Calculated properties

Crystal & Symmetry & System & Method & Remark & net spin magnetic moment per cell [μB] & Highest spin moment of any atom [μB] \\
\hline
hexagonal BaPt intermetallic & P6$_{3}$/mmc & substitutional Al on the Pt site (AlPt), Al doping level: 25% & DFT-LDA & doubtful & 0.030 & 0.002 \\